Ba1 Ga2 Se2 Te2 (Cccm, No. 66)
functional: r²SCAN+rVV10
hydrogenic donor binding energy: 50.6 meV
aB* of a hydrogen-like donor: 14.1 Å
total (electronic + ionic) dielectric constant ε0 for screening of a point charge: 10.3